Computed values

1. Y4Rh3Au (No. 123), neutral Y vacancy (14-fold site), 32-atom cell: HSE density of electronic states g(E) within roughly 0.4 eV on either side of the Fermi level 0.451 states/eV per atom